First-principles data

crystal & case & method & remark & mh* (harmonic average over directions) [mₑ] \\
\hline
Zr2S3Se & sheet & GLLB-SC & doubtful & 1.278 \\